compound, system, functional, remark, "infrared intensity (per cell, field normal to the surface) [km/mol]"
clean Si(111)-2×2 with adatoms, "band of the antisymmetric deformation of CH3 bonded to Si (2 modes per cell) at the reacting site after the step SiH3CH3(g) → SiH2CH3* + H* (at an adatom and the nearest rest atom (bare Si and bare Si)), 1.5 nm² cell", GGA-PBEsol, not checked against measurements; the product may have lower forms, 0.0